DFT results

Crystal; Symmetry; System; Functional; Remark; Result; observed
ordered Mg0.5Zn0.5RhGa; No. 164; -; DFT-PBEsol; -; formation energy from the elements -0.47 eV atom⁻¹; -
Si2N2O (disilicon dinitride oxide); No. 9; -; DFT-HSE06; -; computed band gap 6.64 eV; -
Be3Mg5S6Se2; No. 156; -; AK13; -; computed minimum vertical band gap 4.385 eV; -
Fe3VZr2; No. 166; at 8 GPa; DFT-PBEsol; -; lowest zone-centre optic mode frequency (negative when imaginary) 150.4 1/cm; -
CuHfPdSi2; No. 119; -; DFT-r2SCAN; -; "e-ph resistivity at room temperature (I ∥ ab) 16.81 μΩ·cm; phonon-limited resistivity along the c axis at room temperature 15.59 μΩ·cm; electron-phonon mass enhancement parameter λ 0.275; electron mean free path (EMFP) at room temperature 10.49 nm"; -
As2BaGeO8; No. 12; -2% biaxial strain in the (001) plane; DFT-PBEsol; -; average volume per atom 13.5 Å³/atom; -
ReTa2V3; No. 166; -; DFT-PBEsol; -; lowest zone-centre optic mode frequency (negative when imaginary) 143.6 1/cm; -
Na2Ti2O5 (sodium dititanate); No. 12; -; DFT-PBEsol; -; average volume per atom 13.5 Å³/atom; -
BNi6Sn2; No. 225; -; DFT (LDA); -; electronic density of states near the Fermi level (within about 0.2 eV) 0.664 states/eV per atom; -
YAgSSe; R-3m; -; r2SCAN+D3(BJ)-ATM; -; average volume per atom 23.0 Å³/atom; -
chalcopyrite CuGaSe2; I-42d; +2.25% biaxial strain in the (110) plane; DFT-r2SCAN; -; computed band gap 0.44 eV; unstrained CuGaSe2 (chalcopyrite, I-42d): band gap 1.68 eV (300 K)
As4In7PSb2; No. 160; -; AM05; doubtful: it includes the strain energy of another functional's geometry; formation energy from the elements -0.17 eV atom⁻¹; -